According to PBEsol, cubic Ta$_{3}$Pd (Pm$\bar{3}$n) (remark: without LO-TO splitting) has an ω$_{max}$(Γ) of 246 1/cm.
According to HSE06, tetragonal Zr$_{4}$AgCu (P4/mmm) (remark: without LO-TO splitting) has an ω$_{max}$(Γ) of 211 1/cm.
According to LDA, monoclinic Ca$_{2}$SnGeS$_{4}$ (P2/m) (cell parameters taken from Ca$_{2}$SnGeSe$_{4}$) (remark: without LO-TO splitting) has an ω$_{max}$(Γ) of 233 1/cm.
At the HSE06 level, rhombohedral InAl$_{3}$As$_{2}$Sb$_{2}$ (R3m) (remark: without LO-TO splitting) shows an ω$_{max}$(Γ) of 368 1/cm.
At the PET-OMat-S (machine-learned potential) level, Ga3AlN2P2 (P3m1) (on the lattice of Ga3AlN2As2) (remark: without LO-TO splitting) shows an ω$_{max}$(Γ) of 528 1/cm.
At the LDA level, tetragonal La$_{2}$SbTe (P4/mmm) (remark: without LO-TO splitting) shows an ω$_{max}$(Γ) of 158 1/cm.
According to PBEsol, tetragonal NbRu$_{2}$Cu (P4/mmm) (remark: without LO-TO splitting) has an ω$_{max}$(Γ) of 237 1/cm.
At the PBEsol level, orthorhombic Fr$_{2}$NaTl$_{3}$Cl$_{6}$ (Amm2) (remark: without LO-TO splitting) shows an ω$_{max}$(Γ) of 201 1/cm.
At the r2SCAN level, trigonal CGe$_{2}$Si$_{5}$ (P3m1) (+1.5% shear, axes [11$\bar{2}$0] and [1$\bar{1}$00]) (remark: without LO-TO splitting) shows an ω$_{max}$(Γ) of 636 1/cm.
According to PBEsol, orthorhombic Si$_{7}$C (Pmm2) (cell parameters taken from Ge$_{7}$C) (remark: without LO-TO splitting) has an ω$_{max}$(Γ) of 612 1/cm.
According to PBEsol, rhombohedral TlLaTe$_{2}$ (R3m) (remark: without LO-TO splitting) has an ω$_{max}$(Γ) of 132 1/cm.
According to PBEsol, RbCdBiBr3Cl3 (P1) (remark: without LO-TO splitting) has an ω$_{max}$(Γ) of 225 1/cm.
According to PBEsol, monoclinic ZrTi$_{3}$Si$_{4}$ (Cm) (uniaxial strain ε = -2% along [100]) (remark: without LO-TO splitting) has an ω$_{max}$(Γ) of 471 1/cm.
At the r2SCAN level, orthorhombic In$_{4}$GaP$_{4}$Sb (Imm2) (1.5 GPa) (remark: without LO-TO splitting) shows an ω$_{max}$(Γ) of 340 1/cm.
According to PET-OMat-S (machine-learned potential), orthorhombic AlPt$_{2}$In (Pmm2) (remark: without LO-TO splitting) has an ω$_{max}$(Γ) of 309 1/cm.
At the r2SCAN level, tetragonal YNi$_{2}$Si$_{2}$ (I4/mmm) (+2% biaxial (110) strain at constant perpendicular cell length) (remark: without LO-TO splitting) shows an ω$_{max}$(Γ) of 346 1/cm.